1. NiAl (Pm-3m), step along [1-10] on the (110) surface, unreconstructed, one layer high, from the vicinal (2 2 -1) surface with terraces 5.7 Å wide, lowest-energy edge termination in PBEsol at midway chemical potentials, whose least coordinated atom is Al with 7 neighbours, with 0.5 more Al atoms per period than the crystal and its terraces would have: LDA on rescaled PBEsol geometries (remark: the same calculation in r2SCAN+rVV10 missed its lab check) step formation energy per period at chemical potentials midway between the elemental limits 478 meV, step formation energy β per unit length (chemical potentials halfway between the elemental limits) 119.1 meV/Å, ledge energy per edge period in equilibrium with a pure nickel reservoir 833 meV, ledge energy per edge period in equilibrium with a pure aluminum reservoir 123 meV